Calculated properties

When In2TeSeH2 in P-6m2 is calculated with PET-OMat-S (machine-learned potential), the lowest zone-centre optic mode frequency (negative when imaginary) is 31.35 1/cm.

When the Ir-Ag-Cu compound IrAgCu3 in Cm (+2.4% biaxial strain in the (001) plane) is calculated with PBEsol, the lowest zone-centre optic mode frequency (negative when imaginary) is 54.19 1/cm.

We ran PBEsol on Ba2CN2O in R-3m and found that its lowest zone-centre optic mode frequency (negative when imaginary) is 49.12 1/cm, its direction-averaged optical dielectric constant is 3.776, its static refractive index n(0) averaged over directions is 1.943 and its birefringence (ne − no) is 0.283.

We ran MACE-MPA-0 (machine-learned potential) on ordered In0.8Ga0.2P in I-4 (-4.5% uniaxial strain along [100], other dimensions held) and found that its lowest zone-centre optic mode frequency (negative when imaginary) is 70.33 1/cm.

We ran PBEsol on Ti4RuPd in P4/mmm and found that its lowest zone-centre optic mode frequency (negative when imaginary) is 105.3 1/cm.

When ordered Mg0.25Hg0.75O in P-43m is calculated with r2SCAN, the lowest zone-centre optic mode frequency (negative when imaginary) is 27.83 1/cm.

We ran r2SCAN on CaNiF6 in R-3 and found that its lowest zone-centre optic mode frequency (negative when imaginary) is 119.3 1/cm, its direction-averaged optical dielectric constant is 2.703 and its static refractive index n(0) averaged over directions is 1.644.

When AuIn2 in Fm-3m (-0.8% uniaxial strain along [111]) is calculated with PBEsol, the lowest zone-centre optic mode frequency (negative when imaginary) is 116.2 1/cm.

When Sc2S3 in Fddd is calculated with PBEsol, the lowest zone-centre optic mode frequency (negative when imaginary) is 76.13 1/cm.

When the La-Ag-Zn-In compound La2Ag4ZnIn3 in Amm2 (+2.25% shear strain between [100] and [010]) is calculated with r2SCAN, the lowest zone-centre optic mode frequency (negative when imaginary) is 22.26 1/cm.

We ran vdW-DF-cx on the Mg-Cu-Ga compound MgCu2Ga in P4/mmm and found that its lowest zone-centre optic mode frequency (negative when imaginary) is 79.66 1/cm.

We ran PBEsol on BiPO4 in Cmcm (at 4 GPa) and found that its lowest zone-centre optic mode frequency (negative when imaginary) is 10.58 1/cm, its direction-averaged optical dielectric constant is 4.373 and its static refractive index n(0) averaged over directions is 2.091.